Computed values

RPBE gives Ru_2 on TiN(111) with the next N plane completely substituted by O (lowest form found, unreacted with the surface) (remark: the same calculation in r2SCAN+rVV10 missed its lab check; rests on an intact structure that is metastable against reacting with the surface; its magnetic state differs between methods; an idealized termination) an energy gain per atom on clustering of isolated adatoms (positive if clustering is favourable) of 0.13 eV, an adatom detachment energy (one atom, final state an isolated adatom) of 0.25 eV, a formation energy per atom with respect to bulk metal of 3.74 eV and an average binding energy per atom of the supported cluster, free-atom reference (positive = bound) of 2.23 eV.
r2SCAN+rVV10 predicts that a 4-atom Ir cluster on bare α-MoO3(010) (lowest form found, unreacted with the surface) (remark: this method missed its lab check; rests on an intact structure that is metastable against reacting with the surface) has an energy gain per atom on clustering of isolated adatoms (positive if clustering is favourable) of 0.49 eV, an adatom detachment energy (one atom, final state an isolated adatom) of 0.70 eV, a formation energy per atom with respect to bulk metal of 2.79 eV, an average binding energy per atom of the supported cluster, free-atom reference (positive = bound) of 4.79 eV and an energy required to break up into separate 2- and 2-atom clusters on the surface of 0.74 eV.
PBEsol predicts that a 3-atom Sb nanocluster on the CH3-capped Si(111) surface, one CH3 per top Si atom (lowest form found, unreacted with the surface) (remark: the same calculation in r2SCAN+rVV10 missed its lab check; may include a change of the surface itself) has an energy gain per atom on clustering of isolated adatoms (positive if clustering is favourable) of 2.03 eV, an adatom detachment energy (one atom, final state an isolated adatom) of 2.62 eV and an average binding energy per atom of the supported cluster, free-atom reference (positive = bound) of 2.08 eV.
r2SCAN+rVV10 gives a 4-atom W cluster on bare MgO(100) (lowest form found, unreacted with the surface) (remark: this method missed its lab check; the flat form isn't level) an energy gain per atom on clustering of isolated adatoms (positive if clustering is favourable) of 2.97 eV, an adatom detachment energy (one atom, final state an isolated adatom) of 4.56 eV, a formation energy per atom with respect to bulk metal of 4.00 eV, an average binding energy per atom of the supported cluster, free-atom reference (positive = bound) of 4.35 eV and an energy required to break up into separate 2- and 2-atom clusters on the surface of 4.60 eV.
PBEsol gives a 6-atom W cluster on α-cristobalite SiO2(101) with 4.9 F per nm² (lowest form found, unreacted with the surface) (remark: the same calculation in r2SCAN+rVV10 missed its lab check; rests on an intact structure that is metastable against reacting with the surface) an energy gain per atom on clustering of isolated adatoms (positive if clustering is favourable) of 5.51 eV, an adatom detachment energy (one atom, final state an isolated adatom) of 6.89 eV, a formation energy per atom with respect to bulk metal of 3.56 eV, an average binding energy per atom of the supported cluster, free-atom reference (positive = bound) of 5.59 eV and an energy required to break up into separate 3- and 3-atom clusters on the surface of 8.79 eV.
RPBE predicts that W_5 cluster on the clean distorted cubic TaN(100) surface (lowest form found, unreacted with the surface) (remark: the same calculation in r2SCAN+rVV10 missed its lab check; rests on an intact structure that is metastable against reacting with the surface; a soft, vacancy-free slab, unlike the real crystal) has an energy gain per atom on clustering of isolated adatoms (positive if clustering is favourable) of 1.88 eV, an adatom detachment energy (one atom, final state an isolated adatom) of 2.65 eV, a formation energy per atom with respect to bulk metal of 2.05 eV, an average binding energy per atom of the supported cluster, free-atom reference (positive = bound) of 5.61 eV and an energy required to break up into separate 3- and 2-atom clusters on the surface of 3.77 eV.
PBEsol predicts that a 5-atom Ni cluster on a free monolayer of MoS2, with one top S in 16 missing (lowest form found, unreacted with the surface) (remark: the same calculation in r2SCAN+rVV10 missed its lab check; each separated part has a vacancy of its own; rests on an intact structure that is metastable against reacting with the surface) has an energy gain per atom on clustering of isolated adatoms (positive if clustering is favourable) of -0.41 eV, an adatom detachment energy (one atom, final state an isolated adatom) of -0.64 eV and an energy required to break up into separate 3- and 2-atom clusters on the surface of -0.65 eV.
PBEsol predicts that Pt3 cluster on Cu(111) (lowest form found, unreacted with the surface) (remark: the same calculation in r2SCAN+rVV10 missed its lab check) has an energy gain per atom on clustering of isolated adatoms (positive if clustering is favourable) of 0.49 eV, an adatom detachment energy (one atom, final state an isolated adatom) of 0.92 eV and a formation energy per atom with respect to bulk metal of 1.00 eV.
r2SCAN+rVV10 gives a 6-atom Ni cluster on bare β-Mo2N(001) (lowest form found, unreacted with the surface) (remark: this method missed its lab check; the slab's magnetism may be an artefact) an energy gain per atom on clustering of isolated adatoms (positive if clustering is favourable) of 0.17 eV, an adatom detachment energy (one atom, final state an isolated adatom) of 0.17 eV, a formation energy per atom with respect to bulk metal of 0.62 eV, an average binding energy per atom of the supported cluster, free-atom reference (positive = bound) of 4.23 eV and an energy required to break up into separate 4- and 2-atom clusters on the surface of 0.40 eV.
rev-vdW-DF2 gives a 6-atom Rh cluster on bare β-Si3N4(0001) (lowest form found, unreacted with the surface) (remark: the same calculation in r2SCAN+rVV10 missed its lab check; a larger cell may hold a lower, longer shape; rests on an intact structure that is metastable against reacting with the surface; the surface is metastable, as it has a lower form) an energy gain per atom on clustering of isolated adatoms (positive if clustering is favourable) of 0.12 eV, a formation energy per atom with respect to bulk metal of 0.66 eV, an average binding energy per atom of the supported cluster, free-atom reference (positive = bound) of 5.45 eV, an energy required to break up into separate 4- and 2-atom clusters on the surface of -0.14 eV and an energy required to break up into separate 3- and 3-atom clusters on the surface of -0.75 eV.
RPBE gives Ni5 cluster on Ag(111) (lowest form found, unreacted with the surface) (remark: the same calculation in r2SCAN+rVV10 missed its lab check) an energy gain per atom on clustering of isolated adatoms (positive if clustering is favourable) of 0.84 eV, an adatom detachment energy (one atom, final state an isolated adatom) of 1.21 eV, a formation energy per atom with respect to bulk metal of 1.24 eV, an average binding energy per atom of the supported cluster, free-atom reference (positive = bound) of 2.89 eV and an energy required to break up into separate 3- and 2-atom clusters on the surface of 1.62 eV.
RPBE predicts that a 3-atom Mo cluster on W(110), with half a layer of O in threefold hollows (2×1) (lowest form found, including any reaction with the surface) (remark: the same calculation in r2SCAN+rVV10 missed its lab check; it reacts with the surface, and a lower structure may well be missing) has an energy gain per atom on clustering of isolated adatoms (positive if clustering is favourable) of 1.54 eV, a formation energy per atom with respect to bulk metal of 0.72 eV and an average binding energy per atom of the supported cluster, free-atom reference (positive = bound) of 4.93 eV.
r2SCAN+rVV10 gives Sb_3 on single-layer WSe2 (lowest form found, unreacted with the surface) (remark: this method missed its lab check) an energy gain per atom on clustering of isolated adatoms (positive if clustering is favourable) of 1.68 eV, an adatom detachment energy (one atom, final state an isolated adatom) of 2.38 eV and an average binding energy per atom of the supported cluster, free-atom reference (positive = bound) of 1.93 eV.
rev-vdW-DF2 gives a 6-atom ruthenium cluster supported on the bare (10-10) surface of wurtzite ZnO (lowest form found, unreacted with the surface) (remark: the same calculation in r2SCAN+rVV10 missed its lab check; rests on an intact structure that is metastable against reacting with the surface) an energy gain per atom on clustering of isolated adatoms (positive if clustering is favourable) of 2.61 eV, an adatom detachment energy (one atom, final state an isolated adatom) of 3.93 eV and an energy required to break up into separate 4- and 2-atom clusters on the surface of 4.37 eV.
rev-vdW-DF2 gives a 2-atom Ag cluster on single-layer hexagonal BN (lowest form found, unreacted with the surface) (remark: the same calculation in r2SCAN+rVV10 missed its lab check; a cluster changed between flat and heaped in this method) an energy gain per atom on clustering of isolated adatoms (positive if clustering is favourable) of 0.91 eV, an adatom detachment energy (one atom, final state an isolated adatom) of 1.83 eV, a formation energy per atom with respect to bulk metal of 1.66 eV and an average binding energy per atom of the supported cluster, free-atom reference (positive = bound) of 1.10 eV.
HSE06+D3(BJ)//r2SCAN+rVV10 gives a 6-atom Rh cluster on monolayer 1T-PtSe2 (lowest form found, unreacted with the surface) (remark: the same calculation in r2SCAN+rVV10 missed its lab check; rests on an intact structure that is metastable against reacting with the surface) an energy gain per atom on clustering of isolated adatoms (positive if clustering is favourable) of 0.74 eV, an average binding energy per atom of the supported cluster, free-atom reference (positive = bound) of 3.28 eV and an energy required to break up into separate 4- and 2-atom clusters on the surface of 1.51 eV.